First-principles data

Calculations on Ge-site Si in cubic magnesium orthogermanate (Mg2GeO4) [Fd-3m, #227] (1 of 8 replaced) with r2SCAN yield a substitution energy of -3.16 eV.
With PBEsol, we obtain for Ga-site Sn in cubic Rh7Ga [Fm-3m, #225] (1 of 4 replaced) a substitution energy of 0.30 eV.
With HSE06, we obtain for Cd-site Hg in rhombohedral Rb2K2CdBi2 [R-3m, #166] (1 of 4 replaced) (remark: doubtful: it includes the strain energy of another functional's geometry) a substitution energy of -0.18 eV.
Calculations on Ru substituting for Fe in Sr3TiFe2O9 [P-3m1] (1 in 6) with r2SCAN (remark: doubtful) yield a substitution energy of 0.58 eV.
Calculations on Zn-site Ga (site 4 of 6) in trigonal ordered Mg0.25Zn0.75S0.5Se0.5 [P3m1, #156] (1 of 18 replaced) with PBEsol (remark: doubtful) yield a substitution energy of 1.28 eV.
Calculations on Ni substituting for Co in YTi2Co2 [I4/mmm] (1 in 10) with HSE06 yield a substitution energy of -0.76 eV.
With PBEsol, we obtain for Cd-site In in monoclinic Ag2CdSnSe4 [Pm, #6] (1 of 4 replaced) a substitution energy of -0.40 eV.
With r2SCAN, we obtain for As-site Te (site 1 of 4) in rhombohedral CdAl4As4Se [R3m, #160] (1 of 16 replaced) a substitution energy of 1.24 eV.